Calculated properties

formula, space group, functional, enthalpy of formation [eV per atom]
Ba5Ga6O14, Cmc21, r2SCAN+rVV10, -2.55